Al<sub>4</sub>Sc<sub>3</sub>YGe<sub>4</sub> (No. 8)
functional: r2SCAN
DOS near E<sub>F</sub> (about ±0.4 eV): 0.307 states/eV per atom
frequency of the highest optical mode at Γ in the computed cell: 350.6 1/cm
ScAlGe–YAlGe mixing energy (Cmcm endmembers as reference): 11.72 meV/atom

Al<sub>2</sub>B<sub>5</sub>N<sub>6</sub>P (No. 160)
functional: PBEsol
DOS near E<sub>F</sub> (about ±0.4 eV): 0.046 states/eV per atom
arithmetic mean of the Voigt and Reuss shear moduli: 150.2 GPa
isotropic Young's modulus in the Voigt–Reuss–Hill (VRH) scheme: 375.8 GPa
single-crystal elastic constant C11: 430.6 GPa
single-crystal elastic constant C12: 131.4 GPa
single-crystal elastic constant C13: 132.6 GPa

CoMn<sub>3</sub> (No. 221)
functional: HSE06
remark: doubtful
DOS near E<sub>F</sub> (about ±0.4 eV): 0.739 states/eV per atom

TiHfZrO (No. 71)
functional: r2SCAN
DOS near E<sub>F</sub> (about ±0.4 eV): 0.506 states/eV per atom
frequency of the highest optical mode at Γ in the computed cell: 528.0 1/cm
ZrTi<sub>2</sub>O–ZrHf<sub>2</sub>O mixing energy (Cmmm endmembers as reference): -2.114 meV/atom

Zn<sub>3</sub>Ag<sub>3</sub>PdCo<sub>2</sub>Sc<sub>3</sub> (No. 44)
functional: r2SCAN
DOS near E<sub>F</sub> (about ±0.4 eV): 0.487 states/eV per atom
spin polarization near the Fermi level: 2.71 %
frequency of the highest optical mode at Γ in the computed cell: 244.6 1/cm
maximum local spin moment: 1.669 Bohr magnetons
ScPdAgZn–ScCoAgZn mixing energy (F-43m endmembers as reference): 0.454 meV/atom

PtPdCo4 (F-43m)
functional: HSE06
remark: doubtful: the run may have ended in a false, metastable or unconverged electronic or spin state
DOS near E<sub>F</sub> (about ±0.4 eV): 0.325 states/eV per atom
spin polarization near the Fermi level: -27.63 %
frequency of the highest optical mode at Γ in the computed cell: 431.1 1/cm
maximum local spin moment: 2.182 Bohr magnetons

TaNbN2 (Amm2)
functional: optB88-vdW
DOS near E<sub>F</sub> (about ±0.4 eV): 0.203 states/eV per atom
NbN–TaN mixing energy (P63/mmc endmembers as reference): -6.978 meV/atom

Cd<sub>2</sub>LaCaSi<sub>2</sub> (No. 44)
functional: r2SCAN
DOS near E<sub>F</sub> (about ±0.4 eV): 0.479 states/eV per atom
frequency of the highest optical mode at Γ in the computed cell: 312.1 1/cm

AlZr<sub>5</sub> (No. 65)
functional: AM05
DOS near E<sub>F</sub> (about ±0.4 eV): 1.128 states/eV per atom

VMo<sub>4</sub>ZrN<sub>6</sub> (No. 146)
functional: PBEsol
DOS near E<sub>F</sub> (about ±0.4 eV): 0.545 states/eV per atom
arithmetic mean of the Voigt and Reuss shear moduli: 172.9 GPa
isotropic Young's modulus in the Voigt–Reuss–Hill (VRH) scheme: 444.6 GPa
single-crystal elastic constant C11: 599.9 GPa
single-crystal elastic constant C12: 234.6 GPa
single-crystal elastic constant C13: 201.8 GPa

NbTi<sub>5</sub>C<sub>2</sub>N<sub>4</sub> (No. 38)
functional: AM05
DOS near E<sub>F</sub> (about ±0.4 eV): 0.481 states/eV per atom

NbTe (No. 187)
functional: HSE12
DOS near E<sub>F</sub> (about ±0.4 eV): 0.496 states/eV per atom

Ni<sub>6</sub>Zr<sub>2</sub>HfSc<sub>3</sub> (No. 12)
functional: r2SCAN+rVV10
DOS near E<sub>F</sub> (about ±0.4 eV): 0.777 states/eV per atom

AuAg<sub>2</sub>Pd<sub>6</sub>Mg<sub>3</sub> (No. 12), +0.8% biaxial strain in the (001) plane
functional: optB88-vdW
DOS near E<sub>F</sub> (about ±0.4 eV): 0.379 states/eV per atom

Cu<sub>3</sub>ReV<sub>4</sub>As<sub>4</sub> (No. 107)
functional: PBEsol
DOS near E<sub>F</sub> (about ±0.4 eV): 0.551 states/eV per atom
arithmetic mean of the Voigt and Reuss shear moduli: 31.64 GPa
isotropic Young's modulus in the Voigt–Reuss–Hill (VRH) scheme: 88.97 GPa
frequency of the highest optical mode at Γ in the computed cell: 328.1 1/cm
Poisson's ratio (Voigt–Reuss–Hill average): 0.406
longitudinal wave velocity of the polycrystalline aggregate: 4.812 km s⁻¹

Ge<sub>4</sub>SnSi<sub>2</sub>C (No. 6)
functional: PBEsol
DOS near E<sub>F</sub> (about ±0.4 eV): 0.246 states/eV per atom
frequency of the highest optical mode at Γ in the computed cell: 552.0 1/cm
Ge<sub>4</sub>Si<sub>3</sub>C–Ge<sub>4</sub>Sn<sub>3</sub>C mixing energy (Pm endmembers as reference): 71.38 meV/atom

AuAgV<sub>10</sub> (No. 12)
functional: LDA
DOS near E<sub>F</sub> (about ±0.4 eV): 1.206 states/eV per atom

SnScO<sub>2</sub> (No. 12)
functional: HSE06
DOS near E<sub>F</sub> (about ±0.4 eV): 0.102 states/eV per atom

MoW<sub>2</sub>ZrSi<sub>8</sub> (No. 47)
functional: r2SCAN+D3(BJ)
DOS near E<sub>F</sub> (about ±0.4 eV): 0.206 states/eV per atom

Al<sub>8</sub>N<sub>5</sub>P<sub>3</sub> (No. 156)
functional: PBEsol
DOS near E<sub>F</sub> (about ±0.4 eV): 0.082 states/eV per atom
arithmetic mean of the Voigt and Reuss shear moduli: 55.46 GPa
isotropic Young's modulus in the Voigt–Reuss–Hill (VRH) scheme: 145.3 GPa
single-crystal elastic constant C11: 210.5 GPa
single-crystal elastic constant C12: 70.68 GPa
single-crystal elastic constant C13: 89.14 GPa

TiTe3 (P21/m)
functional: rVV10
DOS near E<sub>F</sub> (about ±0.4 eV): 0.417 states/eV per atom
arithmetic mean of the Voigt and Reuss shear moduli: 12.33 GPa
isotropic Young's modulus in the Voigt–Reuss–Hill (VRH) scheme: 32.94 GPa
frequency of the highest optical mode at Γ in the computed cell: 237.6 1/cm
Poisson's ratio (Voigt–Reuss–Hill average): 0.336

ZrTi2SnS8 (P2/m)
functional: LDA
DOS near E<sub>F</sub> (about ±0.4 eV): 0.181 states/eV per atom

ordered TiW0.5Mo0.5SSe3 (Pmm2), +1% biaxial strain in the (010) plane
functional: v2-sregTM
DOS near E<sub>F</sub> (about ±0.4 eV): 0.543 states/eV per atom

Ti<sub>2</sub>Sc<sub>2</sub>SiGe (No. 74)
functional: vdW-DF3-opt2
DOS near E<sub>F</sub> (about ±0.4 eV): 0.903 states/eV per atom
ScTiSi–ScTiGe mixing energy (P4/nmm endmembers as reference): 0.276 meV/atom

Cu2CdGeTe2Se2 (Fmm2)
functional: PBEsol+D3
DOS near E<sub>F</sub> (about ±0.4 eV): 0.154 states/eV per atom

Sn2Te3 (C2/m)
functional: HSE06
DOS near E<sub>F</sub> (about ±0.4 eV): 0.418 states/eV per atom

Pt<sub>2</sub>B (No. 140), on the lattice of Co2B
functional: MS-B86bl
DOS near E<sub>F</sub> (about ±0.4 eV): 0.311 states/eV per atom

RhMo (No. 123)
functional: optPBE-vdW
DOS near E<sub>F</sub> (about ±0.4 eV): 0.697 states/eV per atom

In<sub>6</sub>Au<sub>2</sub>CuPd<sub>3</sub> (No. 148)
functional: TM
DOS near E<sub>F</sub> (about ±0.4 eV): 0.410 states/eV per atom

Sn<sub>3</sub>VSe<sub>8</sub> (No. 10)
functional: LDA
DOS near E<sub>F</sub> (about ±0.4 eV): 0.475 states/eV per atom
spin polarization near the Fermi level: 33.58 %
maximum local spin moment: 0.825 Bohr magnetons

BiVTi<sub>2</sub> (No. 123)
functional: r2SCAN
DOS near E<sub>F</sub> (about ±0.4 eV): 0.880 states/eV per atom

MgZnYSi2 (Pmmm)
functional: AM05
DOS near E<sub>F</sub> (about ±0.4 eV): 0.329 states/eV per atom